First-principles data

Task: estimate the rSCAN result for Ag$_2$Ga$_2$STe$_3$ in C2, monoclinic (remark: doubtful: it includes the strain energy of another functional's geometry).
Answer: formation energy per atom -0.40 eV atom⁻¹

Q: What does DFT (PBEsol) give for GeO$_4$Zr in P2$_1$/c, monoclinic?
A: The formation energy per atom is -2.57 eV atom⁻¹.